| compound | method | isochoric specific heat at 298 K [J/(g K)] |
|---|---|---|
| kilchoanite (Ca<sub>3</sub>O<sub>7</sub>Si<sub>2</sub>) | r2SCAN | 0.728 |